Computed values

sillimanite (Al2SiO5) in Pnma, F on O's site, site 4c at 0.0 0.25 0.52
functional: r2SCAN with HSE06 band edges
zero phonon line (hole capture at charge -1): 4.87 eV
relaxation energy (hole capture at charge -1): 1.74 eV
mean phonon energy (hole capture at charge -1): 68 meV
lower bound on the Huang Rhys factor (hole capture at charge -1): 25.6
classical barrier to nonradiative capture (hole capture at charge -1): 1.41 eV
emission peak if radiative (hole capture at charge -1): 3.13 eV

tetragonal ordered CdSe0.5S0.5 in P-4m2, #115, selenium-on-cadmium antisite defect
functional: r2SCAN+rVV10 with HSE06 band edges
remark: further charges may be stable
zero phonon line (electron capture at charge +1): 1.25 eV
relaxation energy (electron capture at charge +1): 0.57 eV
mean phonon energy (electron capture at charge +1): 20 meV
lower bound on the Huang Rhys factor (electron capture at charge +1): 28.2
classical barrier to nonradiative capture (electron capture at charge +1): 0.20 eV
emission peak if radiative (electron capture at charge +1): 0.68 eV

cubic Y2O3 in Ia-3, Mn on Y's site, site 8a at 0 0 0
functional: r2SCAN with HSE06 band edges
zero phonon line (hole capture at charge -1): 3.06 eV
relaxation energy (hole capture at charge -1): 1.38 eV
mean phonon energy (hole capture at charge -1): 44 meV
lower bound on the Huang Rhys factor (hole capture at charge -1): 31.5
classical barrier to nonradiative capture (hole capture at charge -1): 0.50 eV
emission peak if radiative (hole capture at charge -1): 1.67 eV

tetragonal BaMoO4, molybdenum-site vanadium
functional: r2SCAN with HSE06 band edges
zero phonon line (electron capture at charge 0): 3.63 eV
relaxation energy (electron capture at charge 0): 0.98 eV
mean phonon energy (electron capture at charge 0): 59 meV
lower bound on the Huang Rhys factor (electron capture at charge 0): 16.5
classical barrier to nonradiative capture (electron capture at charge 0): 1.79 eV
emission peak if radiative (electron capture at charge 0): 2.65 eV